Calculated properties

Ru(tmm)(CO)3 adsorbed on Ru(0001) precovered with 10.1 H per nm², 1.59 nm² cell, tmm: trimethylenemethane by rev-vdW-DF2 (remark: an adsorbed state may be short-lived; the search may have missed a lower arrangement of the layer) => shortest adsorbate-surface Ru-Ru bond length 2.71 Å, closest C(ads)–Ru(surf) contact 1.96 Å, maximum Ru-C bond length within the adsorbate 2.22 Å, longest C–C bond in the adsorbed species 1.49 Å, maximum C-O bond length within the adsorbate 1.19 Å